formula, space group, system, functional, lattice thermal conductivity in its best direction at 300 K by the Boltzmann equation in r2SCAN [W/(m K)], lattice thermal conductivity in its worst direction at 300 K by the Boltzmann equation in r2SCAN [W/(m K)], ratio of the best direction's lattice thermal conductivity to the worst's at 300 K by the Boltzmann equation in r2SCAN, mean lattice thermal conductivity with one isotope of each element at 300 K by the Boltzmann equation in r2SCAN [W/(m K)], "mean width of the phonons, as a share of their frequency, at 300 K by the Boltzmann equation in r2SCAN [%]", share of the lattice thermal conductivity that is tunnelling between modes at 300 K by the Boltzmann equation in r2SCAN [%]
SrMg2As2, P-3m1, "temperature: 300, grain: 50", r²SCAN+rVV10, 8.95, 8.49, 1.05, 8.91, 0.9, 1
BiLiO4Pt2, P4/nmm, temperature: 300, DFT-r2SCAN, 15.14, 6.32, 2.40, 12.32, 0.8, 1